First-principles data

monoclinic InNF (C2/m)
functional: rVV10
m_h* (harmonic average over directions): 1.999 m_0

BaVNiAs2 (I-4m2), spins parallel
functional: GGA-PBEsol
lattice constant a: 3.966 Å
lattice constant c: 12.90 Å
mass per unit volume: 6.495 g cm⁻³
average nearest-neighbor distance: 2.593 Å

Zr2WSi2 (P4/mbm), +2.4% biaxial strain in the (001) plane, other dimensions held
functional: r²SCAN
589 nm reflectivity: 50.86 %
index of refraction at 589 nm: 3.510
optical constant k at λ = 589 nm: 2.869
index of refraction at 193 nm: 2.286
optical constant k at λ = 193 nm: 2.480

monoclinic AlLiSiGeO6 (P2), +1% biaxial strain in the (010) plane
functional: LAK
remark: doubtful: the cell isn't fully relaxed
computed minimum direct band gap: 4.995 eV

InCuFe2S4 (I-42m)
functional: MACE-MPA-0 (machine-learned potential)
lowest zone-center optical phonon frequency (negative if imaginary): 71.26 cm-1

c-Zr3N4 (I-43d)
functional: WC
computed band-gap energy: 0.62 eV
observed: band gap = 1.6 eV (cubic Th3P4 type, direct; spectroscopy combined with theory, soft X-ray spectroscopy)

rhombohedral MgTiO3 (magnesium titanate) (R-3c)
functional: r²SCAN
remark: doubtful
CBM effective mass: 1.00 m_0

Cl (Cmce), at 1.5 GPa
functional: TASK
remark: doubtful
CBM effective mass: 3.38 m_0

wurtzite MgTe (P63mc)
functional: PET-MAD-S 1.6 (machine-learned potential)
elastic modulus C44: 11.62 GPa
ν_VRH: 0.330
aggregate compressional wave velocity V_P: 3.765 km/s
speed of sound (shear waves, polycrystal): 1.896 km/s
Debye temperature from elastic constants: 195.7 K

rhombohedral Mo2Sb3 (R-3c)
functional: PBEsol+DMFT
maximum long-time d-shell magnetic moment in the paramagnetic phase: 0.278 Bohr magnetons
maximum equal-time d-shell moment: 1.801 Bohr magnetons
quasiparticle mass enhancement: 1.209

rhombohedral Rh3Li2NaS6 (R-3)
functional: optB88-vdW
computed band-gap energy: 0.95 eV

orthorhombic AuZrSb (Pnma)
functional: PET-OMat-S (machine-learned potential)
Hill-averaged shear modulus G_H: 26.33 GPa
polycrystalline Young's modulus (Hill): 72.16 GPa
ν_VRH: 0.370
aggregate compressional wave velocity V_P: 3.517 km/s
speed of sound (shear waves, polycrystal): 1.597 km/s
Debye temperature from elastic constants: 191.3 K